DFT results

[HSE06 hybrid DFT] Si dangling bond (backed by two N and one O) with P in place of the Si near the interface of Si4O5N2 on Si(001), 4.1 Å into the amorphous Si4O5N2 from interface 1 (remark: one site in one model; this method missed its lab check): isotropic P-31 hyperfine coupling of the atom with the largest spin density, charge state -1 = 266.4 MHz